{"compound": "C24H16S2", "space_group": "P21/c", "method": "SCC-DFTB+LJ (tight binding)", "remark": "doubtful", "effective mass of electrons [m_e]": 6.66}
{"compound": "Pu2Co", "space_group": "P-62m, No. 189", "method": "LDA", "N(E) within ~0.2 eV of E_F [states/eV per atom]": 3.495, "spin polarization ratio near the Fermi energy [%]": 69.06, "largest local magnetic moment (spin contribution) [Bohr magnetons]": 4.697}
{"compound": "MgZnSe2", "space_group": "P3m1", "method": "LDA", "effective mass of electrons [m_e]": 0.12}
{"compound": "BaCu3O4", "space_group": "Cmmm, No. 65", "system": "uniaxial strain ∥ [100]: -2.25%, transverse dimensions constant", "method": "HSE06", "remark": "doubtful", "largest local magnetic moment (spin contribution) [Bohr magnetons]": 0.643}
{"compound": "Sc5RuPd4", "space_group": "P4/mmm, No. 123", "method": "PBEsol", "calculated band gap E_g [eV]": 0.0}
{"compound": "Nb2FeIr", "space_group": "P4/mmm, No. 123", "method": "MACE-MPA-0 (machine-learned potential)", "ΔE_f [eV per atom]": -0.2}
{"compound": "Mg2LuSbO6", "space_group": "R3, No. 146", "method": "BEEF-vdW", "lowest optical-branch frequency at the BZ center (negative for an imaginary mode) [cm⁻¹]": 140.8}
{"compound": "PdFe2Te4", "space_group": "C2/m, No. 12", "method": "PET-OMat-S (machine-learned potential)", "atomic volume [Å3/atom]": 22}
{"compound": "Ti4InN2S", "space_group": "P-6m2, No. 187", "system": "(11-20) biaxial strain, ε = +2.4%", "method": "PBEsol", "N(E) within ~0.2 eV of E_F [states/eV per atom]": 0.527, "E_strain [meV per atom]": 15.52, "⟨σ_∥⟩ (tension positive) [GPa]": 7.666}
{"compound": "ordered HfRhGa0.5Al0.5", "space_group": "P-6m2, No. 187", "method": "PBEsol", "ΔE_f [eV per atom]": -0.8}
{"compound": "MnIn", "space_group": "P4/mmm, No. 123", "method": "WC", "N(E) within ~0.2 eV of E_F [states/eV per atom]": 0.798, "average Fermi velocity [10⁵ m/s]": 3.921, "spin polarization ratio near the Fermi energy [%]": -46.27, "largest local magnetic moment (spin contribution) [Bohr magnetons]": 3.366}
{"compound": "HfTaNb", "space_group": "P3m1, No. 156", "method": "MS1", "atomic volume [Å3/atom]": 19}
{"compound": "molybdenum diarsenide", "space_group": "C2/m, No. 12", "system": "(010) biaxial strain, ε = -2%", "method": "HSE06", "N(E) within ~0.2 eV of E_F [states/eV per atom]": 0.230}
{"compound": "ordered Cd0.5Hg0.5S", "space_group": "R3m, No. 160", "method": "HSE06", "unit-cell parameter a [Å]": 4.178, "c [Å]": 20.42, "crystal density [g/cm^3]": 6.086, "nearest-neighbor distance averaged over all atoms [Å]": 2.554, "minimum first-shell distance around S [Å]": 2.549, "maximum distance from S to its first-shell neighbors [Å]": 2.563}
{"compound": "lithium thiogallate", "space_group": "I-42d, No. 122", "method": "LDA", "ΔE_f [eV per atom]": -1.1}
{"compound": "AgBiTe", "space_group": "C2/c, No. 15", "method": "HSE12", "atomic volume [Å3/atom]": 31}
{"compound": "Y2BiO2", "space_group": "I4/mmm", "method": "HSE06", "bulk modulus B_0 [GPa]": 75}
{"compound": "Ga4AlBAs6", "space_group": "P3m1, No. 156", "system": "(11-20) biaxial strain, ε = -1%", "method": "r²SCAN", "E_strain [meV per atom]": 2.310, "⟨σ_∥⟩ (tension positive) [GPa]": -1.770}
{"compound": "ordered Al0.5Ga0.5VO4", "space_group": "Cm, No. 8", "method": "MACE-MPA-0 (machine-learned potential)", "remark": "without LO-TO splitting", "maximum zone-center phonon frequency (no LO-TO splitting) [cm⁻¹]": 905}
{"compound": "MnHg3Se4", "space_group": "P-43m, No. 215", "system": "collinear AFM, moments changing sign from one (111) plane to the next", "method": "WC", "net magnetization [μB per atom]": 0.0}
{"compound": "La3Au3Al4Ga2", "space_group": "Cm, No. 8", "method": "r²SCAN", "unit-cell parameter a [Å]": 7.506, "unit cell dimension b [Å]": 13.01, "c [Å]": 6.076, "crystal density [g/cm^3]": 7.711, "nearest-neighbor distance averaged over all atoms [Å]": 2.737, "angle β between the conventional lattice vectors a and c [degrees]": 114.3}
{"compound": "W2VSnS8", "space_group": "Imm2, No. 44", "system": "(010) biaxial strain, ε = -2.25%", "method": "r2SCAN+D3(BJ)", "net magnetization [μB per atom]": 0.1}
{"compound": "TaCoAl5", "space_group": "P4/mmm, No. 123", "method": "r²SCAN", "atomic volume [Å3/atom]": 15}
{"compound": "Li2ZnBr2I2", "space_group": "P1, No. 1", "method": "PBEsol", "lowest optical-branch frequency at the BZ center (negative for an imaginary mode) [cm⁻¹]": 44.72, "ε_∞ (isotropic average)": 3.550, "directionally averaged long-wavelength refractive index": 1.884}